[LDA] Ca2MgGaN3 (Cm): theoretical density = 3.77 g cm⁻³
[PBEsol] hexagonal YAl3B2 (P6/mmm): theoretical density = 3.86 g cm⁻³, density of states at the Fermi level = 0.39 per eV per atom
[r²SCAN] cubic Re3Ge3As4 (Im-3m): theoretical density = 10.56 g cm⁻³, decomposition energy (negative if stable) = 90 meV per atom, E_coh per atom = 4.57 eV atom⁻¹, density of states at the Fermi level = 0.31 per eV per atom
[r²SCAN] orthorhombic RbCdAs3O6 (Ama2): theoretical density = 4.30 g cm⁻³, decomposition energy (negative if stable) = 41 meV per atom, E_coh per atom = 3.89 eV atom⁻¹
[r²SCAN] chalcopyrite silver aluminium telluride: theoretical density = 5.27 g cm⁻³, decomposition energy (negative if stable) = -46 meV per atom, E_coh per atom = 3.19 eV atom⁻¹
[r²SCAN+rVV10] hexagonal LiMo2Te4F (P6_3/mmc): theoretical density = 6.67 g cm⁻³, decomposition energy (negative if stable) = 104 meV per atom, E_coh per atom = 3.99 eV atom⁻¹
[r²SCAN] orthorhombic PdPt3S4 (Pmmm): theoretical density = 9.09 g cm⁻³, decomposition energy (negative if stable) = 1 meV per atom, E_coh per atom = 4.64 eV atom⁻¹
[r²SCAN] monoclinic MgV5H6 (C2/m): theoretical density = 4.49 g cm⁻³, decomposition energy (negative if stable) = 53 meV per atom, E_coh per atom = 3.45 eV atom⁻¹, density of states at the Fermi level = 0.20 per eV per atom